Calculated properties

[PET-MAD-S 1.6 (machine-learned potential)] In4GaP3As2 (space group #160): elastic Debye temperature = 276.4 K